Computed values

* gamma-TiAl [P4/mmm], at 6 GPa: PET-OMAD-S (machine-learned potential) lowest optical phonon at the zone centre (negative if imaginary) 287.5 cm⁻¹
* anhydrous lithium hydroxide [R3m, no. 160], uniaxial strain ∥ [0001]: -1.5%: DFT-r2SCAN lowest optical phonon at the zone centre (negative if imaginary) 375.3 cm⁻¹, mean electronic relative permittivity 2.420
* MnPdAgIn [F4̄3m, no. 216]: revPBE lowest optical phonon at the zone centre (negative if imaginary) 98.76 cm⁻¹
* coesite (silicon dioxide) [C2/c, no. 15], ε_biax = -4.5% in the (001) plane: Vashishta (force field) lowest optical phonon at the zone centre (negative if imaginary) 72.45 cm⁻¹
* ordered Ga₀.₅Al₀.₅Sb [P4̄m2, no. 115]: SevenNet-0+D3(BJ) (machine-learned potential) lowest optical phonon at the zone centre (negative if imaginary) 68.46 cm⁻¹
* GaAlO₃ [R3̄, no. 148], ε_biax = +0.8% in the (0001) plane: PET-MAD-S 1.6+D3(BJ) (machine-learned potential) lowest optical phonon at the zone centre (negative if imaginary) 183.4 cm⁻¹
* VNbC₂ [P6̄m2, no. 187]: MACE-MPA-0 (machine-learned potential) lowest optical phonon at the zone centre (negative if imaginary) 146.0 cm⁻¹
* ordered Cd₀.₂₅Zn₀.₇₅O [Amm2, no. 38]: DFT-PBE lowest optical phonon at the zone centre (negative if imaginary) 59.67 cm⁻¹
* ordered Sn₀.₃₇₅Si₀.₆₂₅ [P4̄3m, no. 215]: DFT-PBEsol lowest optical phonon at the zone centre (negative if imaginary) 65.05 cm⁻¹
* silver aluminium telluride [I4̄2d, no. 122], ε_biax = +1.6% in the (001) plane: DFT-PBE lowest optical phonon at the zone centre (negative if imaginary) 31.20 cm⁻¹
* Al₄TeSeS₂ [P3m1, no. 156]: SevenNet-0+D3(BJ) (machine-learned potential) lowest optical phonon at the zone centre (negative if imaginary) 22.96 cm⁻¹
* WC-type MoN [P-6m2]: DFT-r2SCAN lowest optical phonon at the zone centre (negative if imaginary) 497.7 cm⁻¹